{"formula": "the gas-phase ion-pair formation e⁻ + HfEt(NMe2) → HfEt⁻ + NMe2⁺ (rearranged) + e⁻", "xc": "ωB97M-V//ωB97X-D3(BJ)", "remark": "not checked against measurements; the spin-orbit correction may lower a closed shell slightly too much", "thermochemical threshold energy at 0 K [eV]": 9.73}
{"formula": "the gas-phase ion-pair formation e⁻ + ScCl2(NEt2) → ScCl(NEt2)⁺ + Cl⁻ + e⁻", "xc": "r2SCAN-D4//ωB97X-D3(BJ)", "remark": "not checked against measurements", "thermochemical threshold energy at 0 K [eV]": 7.41}
{"formula": "gas-phase dissociative ionization e⁻ + S(OtBu)2 → S(OtBu) + OtBu⁺ (rearranged) + 2 e⁻", "xc": "r2SCAN-D4//ωB97X-D3(BJ)", "remark": "not checked against measurements", "thermochemical threshold energy at 0 K [eV]": 8.51}
{"formula": "gas-phase dissociative ionization e⁻ + TaO(OH)(OtBu)2 → Ta(OH)(OtBu)2 + O⁺ + 2 e⁻", "xc": "ωB97M-V//ωB97X-D3(BJ)", "remark": "not checked against measurements", "thermochemical threshold energy at 0 K [eV]": 21.64}